DFT results

| Crystal | Space group | Case | Theory | Remark | Result | expt. |
|---|---|---|---|---|---|---|
| WTaS4 | #187 | La at the Ta position, 1 in every 4 substituted | PBE+D3(BJ) | - | a 3.316 Å; cell parameter along the c axis 12.05 Å; mean distance between the dopant and its 6 nearest neighbours 2.681 Å; per-atom volume change ΔV/V0 5.785 % | - |
| ordered Sn0.2Si0.8C | #156 | neutral vacant Si site (site 3 of 4), supercell of 30 atoms | LAK | doubtful: the moment doesn't fit the electron count, so bands are partly filled on this k-mesh | total magnetic moment per cell 2.642 μB; largest on-site spin moment 0.417 μB | - |
| Sc2O3 (0001) surface | #167 | film thickness 9.6 Å | GGA-PBE | - | calculated Eg^dir 4.267 eV | bulk Sc2O3 (cubic, Ia-3): band gap = 6.0 eV |
| Ga2SeS | P3m1 | sheet, 2 layers | MACE-MPA-0+D3(BJ) (machine-learned potential) | - | cleavage energy Ecl 0.36 J/m2 | - |
| Ge2SiC (11-20) surface | #156 | film thickness 5.3 Å | LDA | - | E_vac − EF 5.10 eV | - |
| Al2W3TiC2 | #156 | Ta at the W position (site 2 of 3), 1 in every 12 substituted | GGA-PBEsol | - | a 2.992 Å; cell parameter along the c axis 13.56 Å; mean distance between the dopant and its 3 nearest neighbours 2.141 Å; per-atom volume change ΔV/V0 0.439 % | - |
| OsSb2 | Pnnm | (100) surface, 6.0 Å film | r²SCAN | - | ⟨dNN⟩ 2.552 Å; slab thickness between the outermost nuclei 5.280 Å; shortest interatomic distance 2.545 Å | - |
| ordered Hg0.5Zn0.5Se | #160 | Ga at the Hg position, -1% biaxial strain in the (0001) plane (cubic {111}), 1 in 7 substituted | PW91 | doubtful | substitutional energy -0.28 eV | - |
| matlockite-type PbFBr | - | atomically thin sheet, N = 2 layers | r2SCAN+rVV10 | - | electron affinity (EA) 4.21 eV | - |
| ordered GaTe0.5Se0.5 | #156 | atomically thin sheet, N = 3 layers | r²SCAN | doubtful | IP 5.67 eV | - |
| ZnAgMg2 (110) surface | #225 | film thickness 7.0 Å | r²SCAN | - | surface energy γ 0.87 J/m2 | - |
| Cr2O3 | #167 | Mn at the Cr position, 1 in every 16 substituted | r²SCAN | - | total magnetic moment per cell 1 μB | - |